First-principles data

Formula	Space group	Case	Method	Result
cubic Laves phase ScAl2	-	under 2.5 GPa pressure	DFT-PBEsol	lowest zone-center optical phonon frequency (negative if imaginary) 164.4 1/cm
hcp La	-	-0.8% isotropic strain within the (0001) plane	PET-OMat-S (machine-learned potential)	lowest zone-center optical phonon frequency (negative if imaginary) 17.25 1/cm
tetragonal AuReO4 (gold rhenium oxide)	I4_1/a	-	DFT-PBEsol	lowest zone-center optical phonon frequency (negative if imaginary) 28.92 1/cm
cubic Sr2HfGeO6	Fm-3m	-	DFT-r2SCAN	lowest zone-center optical phonon frequency (negative if imaginary) -79.41 1/cm; average high-frequency dielectric constant 4.004; directionally averaged long-wavelength refractive index 2.001; optical anisotropy Δn (ne − no) 0.000
orthorhombic ordered GaP0.5As0.5	Pmn2_1	-1% isotropic strain within the (001) plane	DFT-PBEsol	lowest zone-center optical phonon frequency (negative if imaginary) 68.66 1/cm
hexagonal AlB2N2P	P-6m2	-	PET-OMat-S+D3(BJ) (machine-learned potential)	lowest zone-center optical phonon frequency (negative if imaginary) -538.4 1/cm
InAlP2	P-4m2	+1% uniaxial strain along [110], other dimensions held	PET-OMAD-S+D3(BJ) (machine-learned potential)	lowest zone-center optical phonon frequency (negative if imaginary) 86.02 1/cm
orthorhombic Pb2HfNbS6 (lead hafnium niobium sulfide)	Pmm2	-	PET-OMat-S (machine-learned potential)	lowest zone-center optical phonon frequency (negative if imaginary) 17.09 1/cm